DFT results

Within r2SCAN, Ru2Si (Fm-3m, No. 225) is found to have an E_form of -0.14 eV/atom. Within LDA, MgPd3Cu2 (P-3m1) is found to have an E_form of -0.37 eV/atom. Mo2RuNiSi2 (F-43m) was studied in PBEsol, where its E_form equals -0.10 eV/atom. Within MACE-MPA-0 (machine-learned potential), Ta2IrGe2 (P4/mbm) is found to have an E_form of -0.17 eV/atom.